## monoclinic TiSiP₂N₆ in C2/c
DFT-r2SCAN results
bulk modulus B: 241 GPa

## CsAu3S2 in P-3m1
r2SCAN+rVV10 results
bulk modulus B: 18 GPa

## monoclinic sodium erbium chloride NaErCl₄ in P2/c
DFT-PBE results
bulk modulus B: 18 GPa

## orthorhombic tungstic oxide in Ibam
r2SCAN+rVV10 results
bulk modulus B: 94 GPa
experiment: WO3 (P21/c): bulk modulus = 27 GPa

## hexagonal intermetallic Sc₃MgAu₂In₃ in P6̄2m, spin-restricted
DFT-r2SCAN results
bulk modulus B: 84 GPa

## tetragonal intermetallic Gd₂AgAu₂ in I4mm
DFT-r2SCAN results
bulk modulus B: 89 GPa

## tetragonal TiGeSb in P4/nmm
DFT-PBE results
bulk modulus B: 99 GPa

## monoclinic MnAlO₅P in C2/m
DFT-r2SCAN results
bulk modulus B: 87 GPa